Simulation summary

C14H14Br2N2OZn (P-1) by DFT (LDA) (remark: doubtful: it includes the strain energy of another functional's geometry) => ΔE_f -0.19 eV per atom
Ga6N3P2As (No. 25) by DFT-HSE06 (remark: doubtful: it includes the strain energy of another functional's geometry) => ΔE_f -0.28 eV per atom
BaAg2Si (P63/mmc) by DFT-HSE06 (remark: doubtful: it includes the strain energy of another functional's geometry) => ΔE_f -0.17 eV per atom
C52H46O4 (No. 2) by r2SCAN+D3(BJ) (remark: doubtful: the cell isn't fully relaxed) => ΔE_f -0.09 eV per atom
ZrAu8 (No. 139) by MACE-MPA-0 (machine-learned potential) => ΔE_f -0.20 eV per atom
Ba2MnZnO2SeS (No. 156) by DFT-r2SCAN => ΔE_f -2.05 eV per atom
LuNi4Cu3O12 (No. 204) by DFT-r2SCAN => ΔE_f -1.25 eV per atom
Ni6PdCo (No. 123) by DFT-PBEsol => ΔE_f 0.02 eV per atom